crystal; case; method; remark; log₁₀ of the upper-bound high-pressure-limit rate coefficient in s⁻¹ at 200 °C; log₁₀ of the upper-bound high-pressure-limit rate coefficient in s⁻¹ at 300 °C; log₁₀ of the upper-bound high-pressure-limit rate coefficient in s⁻¹ at 400 °C
gas-phase reaction SiI3 → SiI2 + I; -; a collision-limit estimate on ωB97M(2)//PBE0-D3(BJ); not checked against measurements; 0.4; 3.2; 5.2
gas-phase reaction BMe2(NEtMe) → BMe(NEtMe) + Me; -; a collision-limit estimate on r2SCAN-D4//PBE0-D3(BJ); not checked against measurements; -24.2; -16.7; -11.4
gas-phase reaction TiF4(OH2) → TiF4 + H2O; -; a collision-limit estimate on ωB97M-V//PBE0-D3(BJ); not checked against measurements; 10.9; 11.8; 12.4
gas-phase reaction BH2(SiH3) → BH(SiH3) + H; -; a collision-limit estimate on ωB97M-V//PBE0-D3(BJ); not checked against measurements; -30.4; -22.1; -16.3
gas-phase reaction Sn(tfac)2 → Sn(tfac) + tfac; tfac: trifluoroacetylacetonato; a collision-limit estimate on ωB97M(2)//PBE0-D3(BJ); not checked against measurements; -20.1; -12.8; -7.7
gas-phase reaction Co(CO)4 → Co(CO)3 + CO; -; a collision-limit estimate on r2SCAN-D4//PBE0-D3(BJ); not checked against measurements; 0.8; 3.7; 5.8
gas-phase reaction SeCl(NH2) → SeCl + NH2; -; a collision-limit estimate on ωB97M(2)//PBE0-D3(BJ); not checked against measurements; -11.6; -6.6; -3.0
gas-phase reaction Hf(CF3)Cl3 → HfCl3 + CF3; -; a collision-limit estimate on ωB97M(2)//PBE0-D3(BJ); not checked against measurements; -14.3; -8.5; -4.5
gas-phase reaction AlCl → Al + Cl; -; a collision-limit estimate on ωB97M-V//PBE0-D3(BJ); not checked against measurements; -41.7; -31.8; -24.8
gas-phase reaction Si(nPr)(OMe)3 → Si(OMe)3 + nPr; -; a collision-limit estimate on ωB97M(2)//PBE0-D3(BJ); not checked against measurements; -23.5; -15.8; -10.5
gas-phase reaction Ir(iPr-amd)(chd) → Ir(chd) + iPr-amd; chd: 1,3-cyclohexadiene, iPr-amd: N,N'-diisopropylacetamidinato; a collision-limit estimate on ωB97M(2)//PBE0-D3(BJ); not checked against measurements; -36.0; -26.0; -18.9
the gas-phase reaction FeCp(SiH3)(CO)2 → FeCp(CO)2 + SiH3; -; a collision-limit estimate on r2SCAN-D4//PBE0-D3(BJ); not checked against measurements; -7.8; -3.1; 0.2